CsPaSe<sub>3</sub> (Pm-3m, cubic) (element: Cs) was studied in PET-MAD, harmonic (on a structure that the potential relaxed and DFT didn't), where its root-mean-square displacement of Cs along one axis at 298 K by a learned potential equals 0.127 Å.